DFT results

formula  space group  case  theory  remark  result
monoclinic Ni₂Co₈Pt  C2/m, #12  -  HISS  doubtful: the run may have ended in a false, metastable or unconverged electronic or spin state  density of states within about 0.4 eV of the Fermi level 0.252 states/eV per atom; spin polarisation near the Fermi level -22.09 %; largest spin moment on one atom 2.295 μB
zinc-blende AlAs  F4̄3m, #216  Fe on the Al site (Fe_{Al}), 1/27 substitution  optB88-vdW+U  -  net spin moment of the cell 5.004 μB; largest spin moment on one atom 3.723 μB
orthorhombic GdRu₂B₂  Fddd, #70  (0 0 1) face, 7.3 Å thick film  DFT-PBEsol  -  calculated band gap 0.00 eV
In4Ga3P3As4  Cm  Ti substituting for In (next to 3 As and 1 P), 1 in 12  LC-ωPBE  -  net spin moment of the cell 1 μB
Cs₂NaFeCl₆ double perovskite  Fm3̄m, #225  (1 1 0) face, 10.9 Å thick film  r2SCAN+rVV10  -  largest spin moment on one atom 4.069 μB
monoclinic HfTiV₈Si₆  C2, #5  neutral antisite Hf on the vanadium sublattice (Hf_{V}), 32 atoms/cell  HISS  -  density of states within about 0.4 eV of the Fermi level 0.468 states/eV per atom
rhombohedral ZnIn₂MnO₆  R3, #146  Ge on the In site (Ge_{In}) (site 1 of 2), 1/8 substitution  DFT (r2SCAN)  -  net spin moment of the cell 13 μB; largest spin moment on one atom 2.945 μB
RuRh2Co  R-3m  -  DFT-PBEsol  -  bulk modulus 283 GPa
trigonal Zr₂TiMo₃N₆  P312, #149  neutral antisite Ti on the Mo sublattice (Ti_{Mo}) (site 1 of 3), 36-atom supercell, referenced to the pure elements  r2SCAN+D3(BJ)  -  formation energy -2.53 eV
monoclinic Cd₃HgS₃Se  Cm, #8  (0 1 0) face, 4.2 Å thick film  HSEsol  -  calculated band gap 2.93 eV
AgPbAsS3  P21/c  (001) surface, 10.8 Å film  hybrid DFT (HSE06)  -  ionization energy 5.94 eV
tetragonal LaAgMo₂O₈  I4̄, #82  Cu on the Ag site (Cu_{Ag}), 1/4 substitution  DFT (r2SCAN)  -  substitution energy 0.58 eV
delta′-NbN  -  Al on the Nb site (Al_{Nb}), 1/18 substitution  DFT-PBEsol  -  density of states within about 0.4 eV of the Fermi level 0.254 states/eV per atom
orthorhombic Li₄CuNCl₂  Immm, #71  (1 0 0) face, 5.4 Å thick film  DFT-PBEsol  -  work function 3.62 eV
orthorhombic ordered ZnSe₀.₄Te₀.₆  Imm2, #44  -  HSE12+SOC  -  calculated smallest direct gap 1.925 eV; hole mass (harmonic mean over directions) 0.256 m_e
rhombohedral MgPtO₃  R3c, #161  Cu on the Mg site (Cu_{Mg}), 1/8 substitution  DFT (r2SCAN)  -  net spin moment of the cell 1.001 μB; largest spin moment on one atom 0.662 μB